| Formula | Space group | System | Functional | Remark | Activation energy for interstitial diffusion at equilibrium under Ta-rich conditions, referenced to the most stable site [eV] | Activation energy for interstitial diffusion at equilibrium under C-rich conditions, referenced to the most stable site [eV] |
|---|---|---|---|---|---|---|
| cubic TaC (tantalum carbide) | Fm-3m, No. 225 | Re in solid solution, Δμ<sub>i</sub> ≤ 0 and vacancy E<sub>f</sub> ≥ 0 as the only bounds on the rich limits, no limits from other compounds | RPBE on r2SCAN geometries | not checked against measurements | 9.30 | 9.71 |